According to r2SCANh, of the electrons alone, at long wavelengths, Ga1 K1 Te2 [#122] has a birefringence of 0.080 and a refractive index of 2.397.
At the r2SCAN meta-GGA level, Al2 As2 O7 Sr1 [#155] shows a net magnetic moment of 0.00 μB/atom.